formula & system & theory & distance between the Al-Ni neighbours that the load stretches most (at 0% strain) [Å] & largest void radius at 0% strain (measured to the nearest nucleus) [Å] \\
\hline
Σ3 (111)[1-10] symmetric tilt grain boundary in CsCl-type NiAl & pulled along its normal at 0 K with the lateral lattice held, 32-site bicrystal 4.0 Å across at its narrowest with boundaries 14 Å apart, 450 eV cutoff, strain counted from the clean bicrystal's length & r²SCAN & 2.58 & 1.9 \\